{"formula": "AgUS3", "sg": "C2/m", "xc": "DFT-r2SCAN", "density ρ [g/cc]": 5.91, "E_compound − E_competing phases [meV per atom]": 8, "crystal binding energy relative to isolated atoms [eV per atom]": 4.59}
{"formula": "Li16Cu3Ag4AuSb8", "sg": "P-4m2", "xc": "r2SCAN+rVV10", "density ρ [g/cc]": 5.87, "E_compound − E_competing phases [meV per atom]": 20, "crystal binding energy relative to isolated atoms [eV per atom]": 2.90}
{"formula": "TiV2O6", "sg": "Cm", "xc": "r2SCAN+U", "density ρ [g/cc]": 4.15, "E_compound − E_competing phases [meV per atom]": 91}
{"formula": "Nb3O5F4", "sg": "P1", "xc": "r2SCAN+rVV10", "density ρ [g/cc]": 3.94, "E_compound − E_competing phases [meV per atom]": 15, "crystal binding energy relative to isolated atoms [eV per atom]": 6.30, "electronic DOS g(E_F) [per eV per atom]": 0.29}
{"formula": "KHgSbTe3", "sg": "Pmn2_1", "xc": "DFT-r2SCAN", "density ρ [g/cc]": 5.27, "E_compound − E_competing phases [meV per atom]": 11, "crystal binding energy relative to isolated atoms [eV per atom]": 2.25}
{"formula": "Zr3Se4", "sg": "Cmmm", "xc": "r2SCAN+rVV10", "density ρ [g/cc]": 6.32, "E_compound − E_competing phases [meV per atom]": 90, "crystal binding energy relative to isolated atoms [eV per atom]": 5.62, "electronic DOS g(E_F) [per eV per atom]": 0.54}
{"formula": "VO2(R)", "xc": "SCAN", "density ρ [g/cc]": 4.75, "electronic DOS g(E_F) [per eV per atom]": 0.42, "measured": "density 4.65 g/cm³ (C4 (rutile type))"}
{"formula": "YFe3RhAs12", "sg": "P2/c", "xc": "DFT-r2SCAN", "density ρ [g/cc]": 7.23, "E_compound − E_competing phases [meV per atom]": 23, "crystal binding energy relative to isolated atoms [eV per atom]": 3.79}
{"formula": "GdLuO2(O2)", "sg": "Cm", "xc": "DFT-r2SCAN", "density ρ [g/cc]": 8.56, "E_compound − E_competing phases [meV per atom]": 26, "crystal binding energy relative to isolated atoms [eV per atom]": 6.43}
{"formula": "ThPtHg", "sg": "P-6m2", "xc": "r2SCAN+rVV10", "density ρ [g/cc]": 15.35, "crystal binding energy relative to isolated atoms [eV per atom]": 5.17, "electronic DOS g(E_F) [per eV per atom]": 0.449}
{"formula": "BeAl2SiN4", "sg": "I-4", "xc": "DFT-r2SCAN", "density ρ [g/cc]": 3.26, "E_compound − E_competing phases [meV per atom]": 39, "crystal binding energy relative to isolated atoms [eV per atom]": 5.83}
{"formula": "TaVN", "sg": "P4/nmm", "xc": "DFT-r2SCAN", "density ρ [g/cc]": 11.81, "E_compound − E_competing phases [meV per atom]": 62, "crystal binding energy relative to isolated atoms [eV per atom]": 6.81, "electronic DOS g(E_F) [per eV per atom]": 0.42}
{"formula": "V3N", "sg": "R-3c", "xc": "DFT-r2SCAN", "density ρ [g/cc]": 6.15, "E_compound − E_competing phases [meV per atom]": 67, "crystal binding energy relative to isolated atoms [eV per atom]": 5.46, "electronic DOS g(E_F) [per eV per atom]": 0.77, "measured": "V3N (hexagonal): density 5.98 g/cm³"}
{"formula": "CaAl9Bi2Sb7Te", "sg": "R3m", "xc": "DFT-r2SCAN", "density ρ [g/cc]": 4.60, "crystal binding energy relative to isolated atoms [eV per atom]": 3.31}
{"formula": "ordered CaIn1.2Al1.8", "sg": "R-3m", "xc": "DFT-r2SCAN", "density ρ [g/cc]": 4.24, "E_compound − E_competing phases [meV per atom]": 162, "crystal binding energy relative to isolated atoms [eV per atom]": 3.07, "electronic DOS g(E_F) [per eV per atom]": 0.33}
{"formula": "ε-GaSe", "xc": "optB86b-vdW", "density ρ [g/cc]": 4.96, "E_compound − E_competing phases [meV per atom]": -69, "measured": "GaSe (hexagonal, layered): density 5.03 g/cm³"}
{"formula": "Lu2MgTiO6", "sg": "P21/c", "xc": "DFT-r2SCAN", "density ρ [g/cc]": 7.87, "E_compound − E_competing phases [meV per atom]": -4, "crystal binding energy relative to isolated atoms [eV per atom]": 6.77}
{"formula": "Sr18NiTi6Si2O36", "sg": "Fmmm", "xc": "DFT-r2SCAN", "density ρ [g/cc]": 5.11, "E_compound − E_competing phases [meV per atom]": 65, "crystal binding energy relative to isolated atoms [eV per atom]": 5.95}
{"formula": "KBaBi", "sg": "P6_3/mmc", "xc": "DFT-r2SCAN", "density ρ [g/cc]": 5.21, "E_compound − E_competing phases [meV per atom]": -51, "crystal binding energy relative to isolated atoms [eV per atom]": 2.66}
{"formula": "HfAsTe", "sg": "Immm", "xc": "DFT-r2SCAN", "density ρ [g/cc]": 9.37, "E_compound − E_competing phases [meV per atom]": 22, "crystal binding energy relative to isolated atoms [eV per atom]": 4.73, "electronic DOS g(E_F) [per eV per atom]": 0.12}
{"formula": "Cs2HgCl4", "sg": "P21212", "xc": "r2SCAN+rVV10", "density ρ [g/cc]": 4.04, "E_compound − E_competing phases [meV per atom]": 46, "crystal binding energy relative to isolated atoms [eV per atom]": 2.78}
{"formula": "ZnGa2GeN4", "sg": "I-42m", "xc": "r2SCAN+rVV10", "density ρ [g/cc]": 6.14, "crystal binding energy relative to isolated atoms [eV per atom]": 4.42}
{"formula": "NaLi2Y2Zr4N8", "sg": "P3m1", "xc": "DFT-PBEsol", "density ρ [g/cc]": 5.54, "E_compound − E_competing phases [meV per atom]": 45, "electronic DOS g(E_F) [per eV per atom]": 0.14}
{"formula": "LiPdGa", "sg": "P3m1", "xc": "DFT-r2SCAN", "density ρ [g/cc]": 7.27, "E_compound − E_competing phases [meV per atom]": 50, "crystal binding energy relative to isolated atoms [eV per atom]": 3.41, "electronic DOS g(E_F) [per eV per atom]": 0.35}